{"compound": "orthorhombic BaNi2Ga2", "space_group": "Cmcm", "system": "neutral B_{i} center, 30-atom cell, from the pure elements", "method": "r2SCAN+SOC", "remark": "doubtful: it includes the strain energy of another functional's geometry", "formation energy E_f [eV]": 0.29}
{"compound": "tetragonal Sr2AgZn", "space_group": "P4/mmm", "system": "neutral v_{Zn} center, 32-atom cell, from the pure elements", "method": "r2SCAN+SOC", "remark": "doubtful: it includes the strain energy of another functional's geometry", "formation energy E_f [eV]": 0.48}